PBEsol on HSE06 geometries gives aluminum-site ruthenium in wurtzite AlN (charge +2, spin 1/2, about Cs symmetry, nucleus: Al with 4 N at 1.86 to 1.96 Å, 3.18 Å from the atom with the most spin, mean of 2 alike) (remark: the isotropic part lacks core polarization) a ²⁷Al Fermi contact coupling A_iso of 16.3 MHz and a b(²⁷Al) = (A∥ − A_iso)/2 of 2.41 MHz.
DD-PBE0 on HSE06 geometries predicts that the complex formed by aluminum-site yttrium and hydrogen at an interstitial site in sapphire (Al2O3) (charge 0, spin 1/2, about C1 symmetry, nucleus: Al with 6 O at 1.87 to 1.97 Å and 1 H at 1.91 Å, 1.91 Å from the atom with the most spin) (remark: this charge is never the stable one; the isotropic part lacks core polarization) has a ²⁷Al Fermi contact coupling A_iso of -29.7 MHz and a b(²⁷Al) = (A∥ − A_iso)/2 of 3.26 MHz.